First-principles data

According to HSE06 at r2SCAN's lattice, C on Si's site next to Zn on Si's site in diamond cubic Si [Fd-3m] (charge -1, Cs but nearly C3v symmetry) has a mean distance from C to 3 Si neighbours (for the defect's C, 64-site cell, one k-point) of 1.949 Å.
At the HSE06 at r2SCAN's lattice level, the carbon–vacancy complex (CN–VO) in sinoite (disilicon dinitride oxide) (charge state 0, C1 symmetry) shows a mean distance from C to 3 Si neighbours (for the defect's C) of 1.829 Å.